formula  system  theory  remark  result
a-SiO2 with an OH site density of 4.1 sites/nm²  reaction O-H* + Ru(EtCp)2 → O-Ru(EtCp)* + EtCpH (Ru(EtCp)2 = bis(ethylcyclopentadienyl)ruthenium) at a full inhibitor layer of methanesulfonic acid (bound by MeSO3H + OH* → CH3SO3* + H2O; 3.4 per nm²), simulation cell cross-section 1.45 nm²  HSE06-D3(BJ)//r2SCAN+rVV10  not checked against measurements; a spectator ligand has slipped on or left its metal; one patch of a glass that a learned potential made; the slab has a lower form  energy of the transition state with respect to the separated reactants 3.17 eV; activation energy from the adsorbed state 4.01 eV; ΔE, separated reactants → adsorbed products 3.20 eV
Si22C22O33H66 model of organosilicate glass (SiCOH) with a methyl-to-silicon ratio of 1  reaction Si-CH3 + NH3 → Si-NH2 + CH4 of one molecule with one Si-CH3 bond, scission of one 1.84 Å bond chosen for its low-energy product, with 3 O and 1 C around the attacked silicon and 3 H and 1 Si around the leaving carbon, whose other bonds lie 110°, 112° and 112° from it  rev-vdW-DF2 on r2SCAN+rVV10 geometries  barely checked against measurements; the glass is a bond-switching model; probably about 0.2 eV too low, to judge by coupled cluster on molecules  saddle-point energy (isolated molecule + pristine glass taken as zero) 2.47 eV; reaction barrier measured from the molecule's most stable state beside the bond 2.70 eV